[isotropic Eliashberg theory in r2SCAN] Mg₂TiN₂ [P-3m1]: superconducting critical temperature Tc from the isotropic Eliashberg equations = 0.3 K
[isotropic Eliashberg theory in r2SCAN] Mn5Si3-type Zr₅Si₃: superconducting critical temperature Tc from the isotropic Eliashberg equations = 0.0 K
[isotropic Eliashberg theory in r2SCAN] Zr3Co3Al [Cmcm]: superconducting critical temperature Tc from the isotropic Eliashberg equations = 0.8 K
[isotropic Eliashberg theory in PBEsol] Sn4P3 [R-3m]: superconducting critical temperature Tc from the isotropic Eliashberg equations = 0.3 K
[isotropic Eliashberg theory in r2SCAN] Y₅AsS₄ [Immm]: superconducting critical temperature Tc from the isotropic Eliashberg equations = 2.0 K
[isotropic Eliashberg theory in r2SCAN] Sc₂CoAl₄Si₂ [I4/mmm]: superconducting critical temperature Tc from the isotropic Eliashberg equations = 0.0 K
[isotropic Eliashberg theory in r2SCAN] Y4ThAs5 [I4/m]: superconducting critical temperature Tc from the isotropic Eliashberg equations = 0.0 K
[isotropic Eliashberg theory in r2SCAN] V-phase Sc₂AlSi₂: superconducting critical temperature Tc from the isotropic Eliashberg equations = 0.0 K
[isotropic Eliashberg theory in r2SCAN] Zr₄Ga₅ [I4/mmm]: superconducting critical temperature Tc from the isotropic Eliashberg equations = 0.6 K
[isotropic Eliashberg theory in r2SCAN] ThCu₂In [Fm-3m]: superconducting critical temperature Tc from the isotropic Eliashberg equations = 0.8 K
[isotropic Eliashberg theory in r2SCAN] Y₈P₃S₄ [R-3m], spin-orbit: if heavy: superconducting critical temperature Tc from the isotropic Eliashberg equations = 0.0 K
[isotropic Eliashberg theory in r2SCAN] Hf3TiN4 [R-3m]: superconducting critical temperature Tc from the isotropic Eliashberg equations = 11.7 K